At the HSE06 level, MgO6Sn2Zn in #146 shows a calculated smallest direct gap of 4.02 eV, a crystal density of 6.20 g/cm³ and a signed distance to the hull of all other phases (positive above) of 44 meV atom⁻¹.
According to r2SCAN, InN2Ta in #122 has a calculated smallest direct gap of 1.50 eV.